atomic H adsorbed on fluorinated bixbyite Y2O3(111), with 9.3 F per nm², coverage 0.52 per nm²; r2SCAN+rVV10 (remark: a self-trapped state could be lower; the gap nearly closes, so it's sensitive to the cell and method; one of several forms of this termination); nonlocal dispersion component of E_ads: -0.10 eV; adsorption ΔZPE: 0.30 eV; maximum harmonic frequency of the adsorbate: 3691 cm-1
dissociative attachment process e + C2F3Br → Br + C2F3⁻ in the gas phase, parent molecule: bromotrifluoroethylene; B2GP-PLYP-D3(BJ)//ωB97X-D3(BJ) (remark: not checked against measurements); thermodynamic threshold energy at 0 K: 1.13 eV
face-centred cubic Cu(111) contact with a 7-atomic-layer rocksalt-structure TiN(111) interlayer, N-terminated, listed from the bottom up, matched at 13:9:13 surface cells, strained by up to 1%, each crystal's close-packed rows turned from the last one's by 14° then 14°, the two leads twinned; PBEsol + Landauer transport (remark: the same calculation in r2SCAN missed its lab check on sharp joins of pure metals; an idealized interface); area-normalized resistance: 2.20 fΩ m²; 1 − T̄ (T̄ = mean electron transmission probability): 71.0 %; Landauer conductance per unit area: 0.3225 ×10¹⁵ S/m²
gas-phase reaction HfCp2Cl2 + SiH3NHSiH3 → Hf(N(SiH3)2)CpCl2 + CpH, second reactant: a molecular model of an imide bridge; surface modeled: silicon nitride; ωB97X-D3(BJ); ΔS_r(T = 298 K, P = 1 bar): -0.8 J/(mol K); ZPE correction to ΔH_rxn: -3.4 kJ/mol
amorphous multicomponent oxide with In, Ga and Zn cations in a mole ratio of 2:1:2, Zn atom (bonded to 4 O; 2.83 Å from the defect) at interstitial H (charge -1; as H on metal; nearest metals Zn at 1.6 Å, In at 2.0 Å, Zn at 2.8 Å, Zn at 3.5 Å and Zn at 3.6 Å); r²SCAN (remark: such values missed their lab check; a learned potential made the glass; usually not the lowest form at this charge); zinc-67 quadrupolar coupling C_Q: 37.6 MHz; quadrupolar asymmetry parameter η_Q: 0.06
gaseous Al(SH), name: (sulfanyl)aluminium; ωB97M-V//ωB97X-D3(BJ) (remark: more diffuse functions might bind the anion more); proportion of Al 3p character in the extra electron's orbital in the optimised anion structure: 95 %; rms radius of the added electron's orbital at the anion equilibrium geometry: 2.8 Å
dissociation of adsorbed SiHF2 into adsorbed SiF2 and adsorbed H on the Ru/Si-terminated (110) surface of CsCl-type RuSi; optB88-vdW//rev-vdW-DF2 (remark: the same calculation in rev-vdW-DF2 missed its lab check); reaction barrier measured from the adsorbed reactant: 0.50 eV
Si substituting for Al at the coincidence interface of RuAl(110) with Si-terminated 3C-SiC(111), most stable site, one solute atom per 1.64 nm², matched at 13:20 surface cells, rotated by 16.1°, SiC strained by 0.8% and -1.3%; r²SCAN (remark: an idealized interface, with no sites tried inside the SiC; the host has moments that may be an artifact); minimum Si-Ru distance from the solute: 2.39 Å; minimum Si-Si distance from the solute: 2.52 Å; minimum Si-Al distance from the solute: 2.91 Å; Bader charge of the Si solute: 0.35 e; Hirshfeld magnetic moment on the Si solute atom: 0.00 μ_B; Voronoi atomic volume of segregated Si: 13.1 Å3
O-vacancy defect in a-In-Ga-Zn-O of metal composition In:Ga:Zn = 2:1:3 (atomic), 162-atom sample no. 3; HISS (remark: a learned potential made the glass; not checked against measurements; a lower path may be missing); macroscopic migration barrier, highest saddle on the easiest long-range path minus deepest-site energy, q = +2: 1.48 eV
alpha-quartz silica, Sn_Si, charge -1, spin 1/2, about C1 symmetry, nucleus: Sn with 4 O at 1.98 to 2.07 Å, part of the defect and with the most spin; PBEsol on HSE06 geometries (remark: a lower, rearranged state exists; the isotropic part lacks core polarization); ¹¹⁹Sn isotropic hyperfine parameter: -14064 MHz; ¹¹⁹Sn dipolar hyperfine coupling T (A∥ = a_iso + 2T): -139 MHz
SnI2 + O⁺ + 2e⁻ channel in the electron ionization of gas-phase SnOI2; ωB97M-V//ωB97X-D3(BJ) (remark: not checked against measurements); thermodynamic threshold energy at 0 K: 16.24 eV
clean copper (100) surface, ordered monolayer of the thiol C11H24S (R-SH → RS* + ½ H2, R = undecyl), 3.94 molecules per nm², 1 per cell; rev-vdW-DF2 (remark: without the metal adatoms that real thiolates bind); number of tail bonds in the gauche conformation: 0 per cell; average number of bonds to the surface: 4 per molecule; mean d(S_mol–Cu_surf): 2.39 Å